formula & symmetry & system & theory & smallest principal hole effective mass in HSE06 without spin-orbit coupling [m₀] & maximum directional hole effective mass (HSE06, without spin–orbit coupling) [m₀] & assured HSE06 hole DOS effective mass without spin-orbit coupling [m₀] & p-type Fermi surface complexity factor calculated with HSE06 neglecting spin–orbit interaction & assured N$_{v}$*K* for holes (HSE06, no SOC) & minimum vertical separation between the two highest valence bands near the VBM (HSE06 without SOC) [eV] \\
\hline
Ag$_{2}$BeSiSe$_{4}$ & I$\bar{4}$ & carriers: holes & HSE06 & 0.83 & 0.94 & 0.78 & 1.8 & 1.1 & 0.26 \\